DFT results

* Ag2ZnSiTe4 (space group I-4), (001) surface: r²SCAN (remark: may be polar) γ_surf 0.42 J m⁻²
* orthorhombic ZrSI (space group Pmmn): r2SCAN+rVV10 shear modulus 26 GPa, Young modulus 61 GPa
* monoclinic In5KS8 (space group C2/m): DD-RSH-CAM with spin-orbit coupling calculated DD-RSH-CAM direct–fundamental gap difference E_g,dir − E_g 0.08 eV
* tetragonal Cr2W (space group I4/mmm), (116) surface, nonmagnetic calculation: r²SCAN γ_surf 3.66 J m⁻²
* rhombohedral Ga2Cd2Se5 (space group R3m): r2SCAN+rVV10 V/N 25.2 Å3/atom
* trigonal Mg2CaP2 (space group P-3m1): HSE06 formation energy per atom -1.08 eV atom⁻¹
* orthorhombic Ni2Ti4P3 (space group Amm2): r²SCAN shear modulus 108 GPa, Young modulus 272 GPa
* Sc2SnTe (space group Cmcm): r2SCAN+rVV10 density 5.74 g cm⁻³, decomposition energy (negative if stable) 41 meV per atom, cohesive energy 4.60 eV atom⁻¹, DOS at the Fermi level 0.50 per eV per atom